Calculated properties

Ge(111) with a monolayer of H (one on each outermost Ge atom), etch step (*Ge)3GeF + HCl(g) → (*Ge)2GeClF + *GeH (HCl breaking the Ge-Ge back bond), 1.25 nm² surface cell by transition-state theory on r²SCAN+rVV10 (remark: this method missed its lab check on barriers) → log base 10 of the number of barrier crossings per second per open site from the gas at 25 °C and 1 Torr -21.1, log base 10 of the number of barrier crossings per second per open site from the gas at 250 °C and 1 Torr -10.8, log base 10 of the number of barrier crossings per second per open site from the gas at 600 °C and 1 Torr -5.1, log10 k (k in s⁻¹, reaction from the adsorbed state, 25 °C) -16.4, log10 k (k in s⁻¹, reaction from the adsorbed state, 250 °C) -4.1, log10 k (k in s⁻¹, reaction from the adsorbed state, 600 °C) 2.4
amorphous Si3N4 with 4.3 NH2 and 4.3 NH per nm², etch step (*N)2SiF2 + HF(g) → (*N)SiF3 + *NH (HF breaking the Si-N back bond, with a neighbouring group of the surface as the proton's relay; once the site has reacted with 1 HF), at the Si that starts bonded to F at 1.59, F at 1.61, N at 1.73 and N at 1.75 Å, whose 1.73 Å bond breaks, 1.16 nm² cell by transition-state theory on HSE06-D3(BJ)//r²SCAN+rVV10 (remark: r2SCAN+rVV10 missed its lab check on barriers; its edge-sharing tetrahedra may be unusually reactive; one patch of a glass that a learned potential made; one site of one small amorphous model; the surface is metastable, as it has a lower form) → log base 10 of the number of barrier crossings per second per open site from the gas at 25 °C and 1 Torr -21.5, log base 10 of the number of barrier crossings per second per open site from the gas at 250 °C and 1 Torr -11.4, log base 10 of the number of barrier crossings per second per open site from the gas at 600 °C and 1 Torr -6.1, log10 k (k in s⁻¹, reaction from the adsorbed state, 25 °C) -21.0, log10 k (k in s⁻¹, reaction from the adsorbed state, 250 °C) -6.9, log10 k (k in s⁻¹, reaction from the adsorbed state, 600 °C) 0.6
α-cristobalite SiO₂(101) with 4.9 single Si-OH groups per nm², reaction O-MoCl4* + N2H4 → O-MoCl3(NHNH2)* + HCl (co-reactant's ligand exchange; following O-H* + MoCl5 → O-MoCl4* + HCl; the grafted Mo is bonded to one O of the surface), 1.63 nm² surface cell by transition-state theory on RPBE//r²SCAN+rVV10 (remark: r2SCAN+rVV10 missed its lab check on barriers; a lower path may exist) → decadic logarithm of the rate per available site in 1/s, from the gas phase over the barrier, at 1 Torr and 400 °C -5.3, log10 of the surface reaction rate constant in s⁻¹, starting from the adsorbed state, at 100 °C -5.7, log10 of the surface reaction rate constant in s⁻¹, starting from the adsorbed state, at 200 °C -1.9, log10 of the surface reaction rate constant in s⁻¹, starting from the adsorbed state, at 300 °C 0.5, log10 of the surface reaction rate constant in s⁻¹, starting from the adsorbed state, at 400 °C 2.3
hydrogen-terminated Si(110) surface, reaction SnCl2(g) + H* → SnHCl2* (insertion in a surface bond) at a surface Si atom, 1.25 nm² supercell by transition-state theory on HSE06-D3(BJ)//r²SCAN+rVV10 with a ωB97M-V cluster correction (remark: not checked against measurements) → decadic logarithm of the rate of passage over the barrier (s⁻¹ per empty site) starting from gas at 1 Torr and 400 °C -7.5, decadic logarithm of the rate of passage over the barrier (s⁻¹ per empty site) starting from gas at 1 Torr and 600 °C -5.4, decadic logarithm of the rate of passage over the barrier (s⁻¹ per empty site) starting from gas at 1 Torr and 800 °C -4.0, decadic logarithm of the rate of passage over the barrier (s⁻¹ per empty site) starting from gas at 1 Torr and 1000 °C -3.1, base-10 logarithm of the forward reaction rate constant (s⁻¹) from the adsorbed complex at 400 °C -0.5, base-10 logarithm of the forward reaction rate constant (s⁻¹) from the adsorbed complex at 600 °C 2.5
2×1-reconstructed clean Si(001), reaction Si3H8(g) → SiH(SiH3)2* + H* (dissociative adsorption; SiH(SiH3)2 goes to the Ge atom and H to the Si atom) at neighbouring atoms of two dimers in one row (bare Si and bare Ge), 2.36 nm² surface cell by transition-state theory on r²SCAN+rVV10 (remark: this method missed its lab check on barriers; a state with two lone dangling bonds may have a lower, spin-polarized form) → decadic logarithm of the rate per available site in 1/s, from the gas phase over the barrier, at 1 Torr and 400 °C 2.4, decadic logarithm of the rate per available site in 1/s, from the gas phase over the barrier, at 1 Torr and 600 °C 2.1, decadic logarithm of the rate per available site in 1/s, from the gas phase over the barrier, at 1 Torr and 800 °C 1.9, decadic logarithm of the rate per available site in 1/s, from the gas phase over the barrier, at 1 Torr and 1000 °C 1.8, log10 of the surface reaction rate constant in s⁻¹, starting from the adsorbed state, at 400 °C 9.1, log10 of the surface reaction rate constant in s⁻¹, starting from the adsorbed state, at 600 °C 9.9
pristine α-MoO₃(010), ligand transfer O* + SO2Cl2 → O-SO2Cl* + Cl*, which hands Cl to a top Mo atom (originally bonded to 6 O), 1.29 nm² surface cell by transition-state theory on ωB97M-V//r²SCAN+rVV10 (remark: not checked against measurements; a lower path may exist; the slab may be too thin) → log10 of the rate in s⁻¹ at which a free site reacts over the barrier with the gas at 1 Torr, 150 °C -30.1, log10 of the rate in s⁻¹ at which a free site reacts over the barrier with the gas at 1 Torr, 250 °C -24.2, log10 of the rate in s⁻¹ at which a free site reacts over the barrier with the gas at 1 Torr, 350 °C -20.1, log10 of the surface reaction rate constant in s⁻¹ at 150 °C, from the adsorbed state -22.7, log10 of the surface reaction rate constant in s⁻¹ at 250 °C, from the adsorbed state -16.1, log10 of the surface reaction rate constant in s⁻¹ at 350 °C, from the adsorbed state -11.5
otherwise H-covered 4H-SiC(000-1) with bilayer steps, reaction SiHCl3(g) → SiCl3* + H* (dissociative adsorption; SiCl3 goes to the C atom and H to the Si atom) at an atom of a step's edge and a top atom bonded to it (bare Si and bare C), 2.62 nm² cell by transition-state theory on HSE06-D3(BJ)//r²SCAN+rVV10 (remark: r2SCAN+rVV10 missed its lab check on barriers) → decadic logarithm of the rate per available site in 1/s, from the gas phase over the barrier, at 1 Torr and 1100 °C 2.9, decadic logarithm of the rate per available site in 1/s, from the gas phase over the barrier, at 1 Torr and 1350 °C 2.8, decadic logarithm of the rate per available site in 1/s, from the gas phase over the barrier, at 1 Torr and 1600 °C 2.7, log10 of the surface reaction rate constant in s⁻¹, starting from the adsorbed state, at 1100 °C 11.4, log10 of the surface reaction rate constant in s⁻¹, starting from the adsorbed state, at 1350 °C 11.5, log10 of the surface reaction rate constant in s⁻¹, starting from the adsorbed state, at 1600 °C 11.6
hydroxylated monoclinic HfO2(-111), with 2.3 terminal OH and 2.3 bridging OH per nm², reaction O-Hf(NEt2)3* + H2O → O-Hf(NEt2)2(OH)* + HNEt2 (co-reactant's ligand exchange; following O-H* + Hf(NEt2)4 → O-Hf(NEt2)3* + HNEt2; the grafted Hf is bonded to two O of the surface), 1.31 nm² cell by transition-state theory on r²SCAN+rVV10 (remark: this method missed its lab check on barriers; a higher saddle may lie on the way; the barrier may be largely the molecule's release from another site) → decadic logarithm of the rate per available site in 1/s, from the gas phase over the barrier, at 1 Torr and 300 °C -1.4, decadic logarithm of the rate per available site in 1/s, from the gas phase over the barrier, at 1 Torr and 400 °C -0.9, log10 of the surface reaction rate constant in s⁻¹, starting from the adsorbed state, at 100 °C -8.8, log10 of the surface reaction rate constant in s⁻¹, starting from the adsorbed state, at 200 °C -4.2, log10 of the surface reaction rate constant in s⁻¹, starting from the adsorbed state, at 300 °C -1.2, log10 of the surface reaction rate constant in s⁻¹, starting from the adsorbed state, at 400 °C 0.8
(110) face of rutile TiO₂ without adsorbates, etch step SOCl2(g) → Cl (on 1 Ti) + SOCl (on 1 O and 1 Ti) (SOCl2 breaking its S-Cl bond), 1.15 nm² surface cell by transition-state theory on ωB97M-V//r²SCAN+rVV10 (remark: not checked against measurements; sensitive to the slab's thickness) → log10 of the rate in s⁻¹ at which a free site reacts over the barrier with the gas at 1 Torr, 600 °C 2.9, log10 of the surface reaction rate constant in s⁻¹ at 25 °C, from the adsorbed state 3.7, log10 of the surface reaction rate constant in s⁻¹ at 250 °C, from the adsorbed state 7.2, log10 of the surface reaction rate constant in s⁻¹ at 600 °C, from the adsorbed state 9.1
amorphous InGaZnO₄ surface with an OH density of 6.9 nm⁻², reaction O-W(NtBu)2(NMe2)* + H2O → O-W(NtBu)2(OH)* + HNMe2 (co-reactant's ligand exchange; following O-H* + W(NtBu)2(NMe2)2 → O-W(NtBu)2(NMe2)* + HNMe2; the grafted W is bonded to one O and one OH of the surface), 1.16 nm² surface cell by transition-state theory on HSE06-D3(BJ)//r²SCAN+rVV10 (remark: r2SCAN+rVV10 missed its lab check on barriers; a higher saddle may lie on the way; one patch of a glass that a learned potential made) → decadic logarithm of the rate per available site in 1/s, from the gas phase over the barrier, at 1 Torr and 200 °C -3.2, decadic logarithm of the rate per available site in 1/s, from the gas phase over the barrier, at 1 Torr and 300 °C -2.4, decadic logarithm of the rate per available site in 1/s, from the gas phase over the barrier, at 1 Torr and 400 °C -1.9, log10 of the surface reaction rate constant in s⁻¹, starting from the adsorbed state, at 100 °C -4.9, log10 of the surface reaction rate constant in s⁻¹, starting from the adsorbed state, at 200 °C -1.3, log10 of the surface reaction rate constant in s⁻¹, starting from the adsorbed state, at 300 °C 1.1